DFT results

Crystal, System, Method, Remark, Result
amorphous oxide with a metal composition of In:Ga:Zn = 10:1:1, "In atom (with a share of the trapped electrons; neighbours O at 2.11, 2.15, 2.15 and 2.17 Å; nearest metal In at 2.99 Å; 1.99 Å from the defect) at an O vacancy holding one H (charge -1; as H on metal; the missing O was bonded to 4 In; nearest metals In at 2.0 Å, In at 2.0 Å, In at 2.5 Å, In at 2.5 Å and Zn at 3.4 Å)", r2SCAN meta-GGA, "such values missed their lab check, which had only other elements; a learned potential made the glass; it may ionize in a larger cell; metals trap two of the electrons, and in HSE06 such forms are almost never as stable as charge +1", ¹¹⁵In NMR quadrupolar coupling parameter C_Q -179 MHz; EFG tensor asymmetry 0.69
amorphous In-Zn mixed oxide with a molar In-to-Zn ratio of 1:3, "In atom (bonded to 6 O; 2.74 Å from the defect) at interstitial H (charge -1; as a hydroxyl; nearest metals Zn at 2.3 Å, Zn at 2.5 Å, Zn at 2.7 Å, In at 2.7 Å and In at 2.7 Å)", HSE06 on r²SCAN geometries, "such values missed their lab check, which had only other elements; a learned potential made the glass; it may ionize in a larger cell; metals trap two of the electrons, and in HSE06 such forms are almost never as stable as charge +1", ¹¹⁵In NMR quadrupolar coupling parameter C_Q 189 MHz
amorphous oxide with a metal composition of In:Ga:Zn = 5:1:6, "In atom (neighbours O at 2.12, 2.17, 2.20, 2.21 and 2.27 Å; H at 1.87 Å; nearest metal Zn at 2.92 Å; 1.87 Å from the defect) at interstitial H (charge -1; as H on metal; nearest metals In at 1.9 Å, In at 2.1 Å, Zn at 2.7 Å, Zn at 2.9 Å and In at 3.1 Å)", LAK on r²SCAN geometries, "such values missed their lab check, which had only other elements; a learned potential made the glass; usually not the lowest form at this charge", ¹¹⁵In NMR quadrupolar coupling parameter C_Q -204 MHz; EFG tensor asymmetry 0.57
amorphous In-Ga mixed oxide with a molar In-to-Ga ratio of 1:2, "In atom (bonded to 6 O; 2.61 Å from the defect) at interstitial H (charge -1; as a hydroxyl; nearest metals Ga at 2.5 Å, In at 2.6 Å, Ga at 2.8 Å, In at 2.9 Å and Ga at 2.9 Å)", HSE06 on r²SCAN geometries, "such values missed their lab check, which had only other elements; a learned potential made the glass; metals trap two of the electrons, and in HSE06 such forms are almost never as stable as charge +1; includes a lasting rearrangement of the glass; the sign means little, as η is near 1", ¹¹⁵In NMR quadrupolar coupling parameter C_Q -139 MHz
amorphous oxide with a metal composition of In:Ga:Zn = 4:2:3, "In atom (bonded to 6 O; 3.68 Å from the defect) at an O vacancy with one H 2.8 Å away (charge -1; as H on metal; the missing O was bonded to 3 In; the metals nearest to the vacant site are In at 1.9 Å, In at 2.0 Å, In at 2.5 Å, In at 3.1 Å and In at 3.2 Å)", LAK on r²SCAN geometries, "such values missed their lab check, which had only other elements; a learned potential made the glass; metals trap two of the electrons, and in HSE06 such forms are almost never as stable as charge +1", ¹¹⁵In NMR quadrupolar coupling parameter C_Q 262 MHz
amorphous In-Ga mixed oxide with a molar In-to-Ga ratio of 3:1, "In atom (bonded to 5 O; to 6 O without the defect; 2.20 Å from the defect) at an O vacancy (charge 0; the missing O was bonded to 4 In; nearest metals In at 1.5 Å, In at 2.2 Å, In at 2.2 Å, In at 2.5 Å and In at 3.7 Å)", LAK on r²SCAN geometries, "such values missed their lab check, which had only other elements; a learned potential made the glass", ¹¹⁵In NMR quadrupolar coupling parameter C_Q -139 MHz
amorphous In-Ga-Zn oxide (In:Ga:Zn = 1:2:1), "In atom (with a share of the trapped electrons; neighbours O at 2.14, 2.20, 2.25, 2.26 and 2.27 Å; nearest metal Ga at 2.81 Å; 2.0 Å from the defect) at an O vacancy with one H 3.9 Å away (charge -1; as H on metal; the missing O was bonded to 1 In, 2 Ga and 1 Zn; the metals nearest to the vacant site are Ga at 1.8 Å, In at 2.0 Å, In at 2.2 Å, Zn at 2.5 Å and In at 3.2 Å)", LAK on r²SCAN geometries, "such values missed their lab check, which had only other elements; a learned potential made the glass; the structure isn't a minimum in HSE06; metals trap two of the electrons, and in HSE06 such forms are almost never as stable as charge +1; the sign means little, as η is near 1", ¹¹⁵In NMR quadrupolar coupling parameter C_Q 105 MHz; EFG tensor asymmetry 0.90
amorphous oxide with a metal composition of In:Ga:Zn = 3:1:1, "In atom (bonded to 5 O at 2.04 to 2.48 Å), defect-free, melt-quenched sample 6", HSE06 on r²SCAN geometries, "such values missed their lab check, which had only other elements; a learned potential made the glass", ¹¹⁵In NMR quadrupolar coupling parameter C_Q -373 MHz
amorphous oxide with a metal composition of In:Ga:Zn = 2:1:1, "In atom (bonded to 7 O; 3.67 Å from the defect) at interstitial H (charge -1; as H on metal; nearest metals In at 1.8 Å, In at 1.9 Å, Zn at 2.7 Å, Zn at 3.0 Å and In at 3.2 Å)", HSE06 on r²SCAN geometries, "such values missed their lab check, which had only other elements; a learned potential made the glass; usually not the lowest form at this charge", ¹¹⁵In NMR quadrupolar coupling parameter C_Q 251 MHz
amorphous oxide with a metal composition of In:Ga:Zn = 4:1:1, "In atom (bonded to 5 O; to 6 O without the defect; 2.41 Å from the defect) at an O vacancy (charge 0; the missing O was bonded to 2 In, 1 Ga and 1 Zn; nearest metals Zn at 1.7 Å, Ga at 2.0 Å, In at 2.4 Å, In at 2.6 Å and Ga at 3.2 Å)", HSE06 on r²SCAN geometries, "such values missed their lab check, which had only other elements; a learned potential made the glass", ¹¹⁵In NMR quadrupolar coupling parameter C_Q -168 MHz
amorphous In-Ga mixed oxide with a molar In-to-Ga ratio of 2:1, "In atom (bonded to 6 O; 3.03 Å from the defect) at an O vacancy holding one H (charge -1; as H on metal; the missing O was bonded to 1 In and 2 Ga; nearest metals Ga at 1.8 Å, Ga at 2.0 Å, In at 2.4 Å, Ga at 2.8 Å and In at 3.1 Å)", LAK on r²SCAN geometries, "such values missed their lab check, which had only other elements; a learned potential made the glass; it may ionize in a larger cell; metals trap two of the electrons, and in HSE06 such forms are almost never as stable as charge +1", ¹¹⁵In NMR quadrupolar coupling parameter C_Q -151 MHz
amorphous oxide with a metal composition of In:Ga:Zn = 2:1:3, "In atom (bonded to 5 O; 2.94 Å from the defect) at interstitial H (charge -1; as H on metal; nearest metals In at 1.9 Å, In at 2.5 Å, In at 2.5 Å, Zn at 2.5 Å and Ga at 2.7 Å)", r2SCAN meta-GGA, "such values missed their lab check, which had only other elements; a learned potential made the glass; usually not the lowest form at this charge", ¹¹⁵In NMR quadrupolar coupling parameter C_Q 400 MHz; EFG tensor asymmetry 0.54
amorphous oxide with a metal composition of In:Ga:Zn = 2:3:1, "In atom (bonded to 5 O and 1 H; to 5 O without the defect; 1.93 Å from the defect) at an O vacancy holding one H (charge +1; as H on metal; the missing O was bonded to 1 In and 2 Ga; nearest metals Ga at 1.8 Å, In at 1.9 Å, Ga at 2.8 Å, Ga at 3.3 Å and Ga at 3.4 Å)", LAK on r²SCAN geometries, "such values missed their lab check, which had only other elements; a learned potential made the glass", ¹¹⁵In NMR quadrupolar coupling parameter C_Q 139 MHz
a-InGaZnO4 cooled at a rate of 3 × 10¹² K/s, "In atom (with a share of the trapped electrons; neighbours O at 2.14, 2.20, 2.21, 2.24 and 2.65 Å; nearest metal In at 2.67 Å; 5.9 Å from the defect) at interstitial H (charge -1; as a hydroxyl; nearest metals Ga at 2.4 Å, Zn at 2.4 Å, In at 2.5 Å, In at 2.8 Å and Ga at 3.3 Å)", LAK on r²SCAN geometries, "such values missed their lab check, which had only other elements; a learned potential made the glass; it may ionize in a larger cell; metals trap two of the electrons, and in HSE06 such forms are almost never as stable as charge +1; includes a lasting rearrangement of the glass; the sign means little, as η is near 1", ¹¹⁵In NMR quadrupolar coupling parameter C_Q -166 MHz; EFG tensor asymmetry 0.85
amorphous In-Zn oxide (In:Zn = 2:1), "In atom (bonded to 5 O at 2.05 to 2.31 Å), defect-free, quenched sample 8", HSE06 on r²SCAN geometries, "such values missed their lab check, which had only other elements; a learned potential made the glass", ¹¹⁵In NMR quadrupolar coupling parameter C_Q 252 MHz
amorphous In-Zn mixed oxide with a molar In-to-Zn ratio of 5:1, "In atom (neighbours O at 2.11, 2.19, 2.24, 2.39 and 2.45 Å; H at 1.77 Å; nearest metal In at 3.30 Å; 1.77 Å from the defect) at an O vacancy holding two H (charge 0; as two H on metals; the missing O was bonded to 2 In and 1 Zn; nearest metals Zn at 1.9 Å, In at 2.2 Å, In at 2.4 Å, Zn at 3.2 Å and In at 3.4 Å)", LAK on r²SCAN geometries, "such values missed their lab check, which had only other elements; a learned potential made the glass; the structure isn't a minimum in HSE06", ¹¹⁵In NMR quadrupolar coupling parameter C_Q -398 MHz; EFG tensor asymmetry 0.14
amorphous In-Zn mixed oxide with a molar In-to-Zn ratio of 1:1, "In atom (bonded to 6 O at 2.12 to 2.42 Å), defect-free, melt-quenched sample 5", r2SCAN meta-GGA, "such values missed their lab check, which had only other elements; a learned potential made the glass", ¹¹⁵In NMR quadrupolar coupling parameter C_Q -59 MHz; EFG tensor asymmetry 0.86
amorphous In-Ga mixed oxide with a molar In-to-Ga ratio of 1:1, "In atom (bonded to 6 O; to 5 O without the defect; 2.67 Å from the defect) at interstitial H (charge +1; as a hydroxyl; nearest metals Ga at 2.5 Å, In at 2.7 Å, In at 2.7 Å, Ga at 2.8 Å and In at 3.1 Å)", r2SCAN meta-GGA, "such values missed their lab check, which had only other elements; a learned potential made the glass", ¹¹⁵In NMR quadrupolar coupling parameter C_Q 302 MHz; EFG tensor asymmetry 0.80
amorphous In2O3, "In atom (bonded to 5 O; 3.09 Å from the defect) at interstitial H (charge -1; as H on metal; nearest metals In at 1.8 Å, In at 2.0 Å, In at 3.1 Å, In at 3.2 Å and In at 3.2 Å)", HSE06 on r²SCAN geometries, "such values missed their lab check, which had only other elements; a learned potential made the glass; usually not the lowest form at this charge", ¹¹⁵In NMR quadrupolar coupling parameter C_Q -218 MHz
amorphous In-Ga-Zn oxide (In:Ga:Zn = 5:1:3), "In atom (bonded to 6 O; to 5 O without the defect; 3.19 Å from the defect) at an O vacancy holding one H (charge -1; as H on metal; the missing O was bonded to 2 In and 2 Zn; nearest metals In at 1.6 Å, In at 2.0 Å, Zn at 2.1 Å, Zn at 3.2 Å and Zn at 3.5 Å)", r2SCAN meta-GGA, "such values missed their lab check, which had only other elements; a learned potential made the glass; metals trap two of the electrons, and in HSE06 such forms are almost never as stable as charge +1", ¹¹⁵In NMR quadrupolar coupling parameter C_Q -213 MHz; EFG tensor asymmetry 0.86
amorphous oxide with a metal composition of In:Ga:Zn = 3:1:2, "In atom (bonded to 6 O; 3.58 Å from the defect) at an O vacancy with one H 2.3 Å away (charge -1; as H on metal; the missing O was bonded to 3 In and 1 Ga; the metals nearest to the vacant site are Ga at 1.8 Å, In at 2.1 Å, In at 2.3 Å, In at 2.7 Å and Zn at 3.0 Å)", HSE06 on r²SCAN geometries, "such values missed their lab check, which had only other elements; a learned potential made the glass; the structure isn't a minimum in HSE06; it may ionize in a larger cell; metals trap two of the electrons, and in HSE06 such forms are almost never as stable as charge +1", ¹¹⁵In NMR quadrupolar coupling parameter C_Q 217 MHz
amorphous oxide with a metal composition of In:Ga:Zn = 1:1:2, "In atom (bonded to 6 O; 3.78 Å from the defect) at an O vacancy holding one H (charge -1; as H on metal; the missing O was bonded to 1 In, 1 Ga and 2 Zn; nearest metals In at 2.0 Å, Zn at 2.0 Å, Zn at 2.1 Å, Ga at 2.2 Å and Zn at 3.4 Å)", HSE06 on r²SCAN geometries, "such values missed their lab check, which had only other elements; a learned potential made the glass; metals trap two of the electrons, and in HSE06 such forms are almost never as stable as charge +1", ¹¹⁵In NMR quadrupolar coupling parameter C_Q -173 MHz
amorphous In-Ga-Zn oxide (In:Ga:Zn = 3:2:1), "In atom (bonded to 5 O; 2.57 Å from the defect) at interstitial H (charge +1; as a hydroxyl; nearest metals In at 2.3 Å, In at 2.5 Å, In at 2.6 Å, Zn at 2.7 Å and In at 2.8 Å)", HSE06 on r²SCAN geometries, "such values missed their lab check, which had only other elements; a learned potential made the glass", ¹¹⁵In NMR quadrupolar coupling parameter C_Q 266 MHz
amorphous In-Ga-Zn oxide (In:Ga:Zn = 2:1:2), "In atom (bonded to 6 O; 3.89 Å from the defect) at an O vacancy holding two H (charge 0; as two H on metals; the missing O was bonded to 3 In and 1 Zn; nearest metals In at 2.0 Å, Zn at 2.1 Å, In at 2.2 Å, In at 2.3 Å and Zn at 3.6 Å)", LAK on r²SCAN geometries, "such values missed their lab check, which had only other elements; a learned potential made the glass", ¹¹⁵In NMR quadrupolar coupling parameter C_Q -310 MHz